deposition of solid Ru from gaseous Ru(CH2CHCHCH2)(CO)3 and O2 by Ru(CH2CHCHCH2)(CO)3 + 4 O2 → Ru + 4 CO2 + 3 CO + 3 H2, with all other species gaseous
functional: optB88-vdW//rev-vdW-DF2
remark: this method missed its lab check, putting depositions too far uphill
reaction energy (electronic): -13.62 eV
Gibbs free energy of reaction at 200 °C and 1 bar partial pressure of each gas: -17.17 eV
Gibbs free energy of reaction at 300 °C and 1 bar partial pressure of each gas: -17.79 eV
Gibbs free energy of reaction at 400 °C and 1 bar partial pressure of each gas: -18.41 eV